[PET-OMat-S (machine-learned potential)] ordered Cs0.8K0.2H (R-3m): G_VRH = 7.08 GPa, Hill Young's modulus EH = 17.14 GPa, C11 = 18.93 GPa, C12 = 5.49 GPa, C13 = 5.46 GPa, C33 = 17.96 GPa
[GGA-PBEsol] BaInP (Pnma), (100) surface, 15.2 Å film: work function φ = 3.6 eV
[GGA-PBEsol] AgHfZr (P4/nmm), (100)-oriented surface, 4.6 Å thick layer: work function φ = 3.6 eV
[LDA] Cu8Ge (I4/mmm), (100)-oriented surface, 7.6 Å thick layer: theoretical bandgap = 0.0 eV